Calculated properties

At the PBEsol level, PtV (space group Pm3̄m, No. 221) (at the lattice parameters of VRu) shows a largest local magnetic moment (spin contribution) of 1.042 Bohr magnetons.
According to MS0, SrThCl6 (space group R-3) (+0.75% shear strain between [11-20] and [0001]) has an energy difference ΔE with respect to the unstrained lattice of 0.062 meV/atom and a stress in shear of 0.082 GPa.
According to MS2, Na2LiAsSe4 (space group I-4) (remark: doubtful: it includes the strain energy of another functional's geometry) has a heat of formation of -0.77 eV per atom.
At the HSEsol+SOC level, Au₂InSb (space group Pm, No. 6) (uniaxial [010] strain of +0.75%) (remark: doubtful: it relaxed to a cell whose proportions differ from the given one's by over 8%) shows an atomic volume of 21.0 Å^3/atom.